{"compound": "Cu_i near the SiO₂/Si₀.₇₅Ge₀.₂₅(001) interface, Si₀.₇₅Ge₀.₂₅ coherently strained to Si", "system": "2.3 Å into the Si0.75Ge0.25 from interface 2, bonded to 1 Ge + 5 Si at charge +1", "method": "TASK", "remark": "one site in one model; shallow levels aren't counted", "lowest-energy charge state over the entire Si₀.₇₅Ge₀.₂₅ bandgap [e]": 1}